Calculated properties

Calculations on Ag7FeF12 (No. 148) with r²SCAN+U yield a shortest Fe–F bond length of 1.95 Å and a shortest Ag–F bond length of 2.21 Å.
With r²SCAN+rVV10 shifted to the HSE06 gap, we obtain for Na3BaSr2Sb2As (No. 38) a calculated absorption onset relative to the band gap of 0.10 eV, an energy at which direct absorption first reaches 10 per micrometre of 2.12 eV, a direct optical absorption coefficient α at λ = 589 nm of 9.5 per μm and an ideal solar cell efficiency for a 0.5 μm thick absorber with direct absorption only of 27.5 %.
Calculations on PuFeH5 (No. 71) with r²SCAN yield a saturation magnetization of 0.91 T and a P(EF) of 82 %.
Calculations on Ca5Bi3F (No. 140) with r²SCAN+rVV10 yield an average electron effective mass of 0.19 m_0.
With r²SCAN, we obtain for Ni6AlB3 (Cmc21) an unscreened plasma energy of the conduction electrons of 2.70 eV, a lowest plasmon energy of 20.84 eV, a localised surface plasmon Q factor (−ε1/ε2) for 633 nm light of 0.05, a percentage of solar radiation absorbed by an opaque slab of 45 %, a T_lum (film thickness 10 nm) of 29 % and a hyperbolic bandwidth of 0.00 eV.
With r²SCAN, we obtain for WNiRh2 (No. 59) an ωp of 3.49 eV, a root-mean-square Fermi velocity of 2.95 ×10⁵ m/s, a bulk resistivity × electron mean free path of 13.6 ×10⁻¹⁶ Ω m², a smallest intraband plasma frequency of 2.86 eV, an ωp,max of 4.00 eV and a ρλ product along the best axis of 10.9 ×10⁻¹⁶ Ω m².
Calculations on BaMnZnP (P4/nmm) with r²SCAN+rVV10 yield a Ba 5p orbital occupancy per atom of 6.0, a centre of gravity of the occupied Ba 5p states with respect to the Fermi energy of -14.29 eV, a Mn 3d orbital occupancy per atom of 5.6, a centre of gravity of the occupied Mn 3d states with respect to the Fermi energy of -3.59 eV, a Zn 3d orbital occupancy per atom of 10 and a centre of gravity of the occupied Zn 3d states with respect to the Fermi energy of -7.26 eV.
Calculations on HoPt (No. 62) with r²SCAN yield a shear modulus μ of 36.8 GPa, an E-modulus of 99.8 GPa, a ν of 0.36, a crystallographic density Dx of 13.9 g/cm³, a bulk modulus of elasticity of 114 GPa and a universal elastic anisotropy (AU) of 0.54.
Calculations on CeBr2Cl (No. 11) with r²SCAN+U shifted to the HSE06 gap yield a long-wavelength refractive index of 1.88, a clamped-ion dielectric permittivity ε(∞) of 3.53, a n(589 nm) of 1.91, a double refraction at long wavelengths of 0.061, a birefringence at a wavelength of 589 nm of 0.066 and an Abbe number of 41.
Calculations on Y2Cr4Ge3C3 (No. 15) with r²SCAN yield an Y 4d orbital occupancy per atom of 2.1, a Cr 3d orbital occupancy per atom of 5.0, a centre of gravity of the occupied Cr 3d states with respect to the Fermi energy of -2.55 eV, a Ge 4s orbital occupancy per atom of 1.4, a centre of gravity of the occupied Ge 4s states with respect to the Fermi energy of -9.07 eV and a Ge 4p orbital occupancy per atom of 2.9.
Calculations on Sc2SnSe4 (No. 12) with r²SCAN+rVV10 yield a stiffness coefficient c44 of 25.5 GPa, a stiffness coefficient c55 of 26.3 GPa, a stiffness coefficient c66 of 28.3 GPa, a stiffness coefficient c15 of 3.4 GPa, a stiffness coefficient c25 of -2.4 GPa and a stiffness coefficient c35 of 0.7 GPa.
Calculations on RbCrUO6(OH)·H2O (No. 14) with r²SCAN + SOC yield a magnitude of the valence-band spin splitting of 0.00 meV, a valence-band spin-splitting coefficient α of 0.00 eV Å, a spin-splitting energy ΔE (CB) of 0.00 meV and a coefficient α of the linear-in-k spin splitting in the conduction band of 0.00 eV Å.
Calculations on Ca3Zn2Si2 (No. 12) with r²SCAN yield a shear modulus μ of 31.1 GPa, an E-modulus of 76.8 GPa, a ν of 0.23, a crystallographic density Dx of 3.19 g/cm³, a bulk modulus of elasticity of 45.0 GPa and a universal elastic anisotropy (AU) of 1.0.
With r²SCAN+rVV10, we obtain for Cu(C2SO4F3)2·4H2O (No. 2) an effective mass of electrons (11° from the normal to the a–c plane) of 8.7 m_0.
Calculations on NaCl·2H2O (No. 14) with r²SCAN+rVV10 yield an electron m* (∥ b) of 0.47 m_0, an effective electron mass at 13° to the ab-plane normal of 0.48 m_0 and an electron effective mass in a direction tilted 13 degrees from the a axis of 0.50 m_0.
With r²SCAN + SOC, we obtain for Ba2ScAsO6 (No. 225) a r²SCAN bandgap including SOC of 3.42 eV.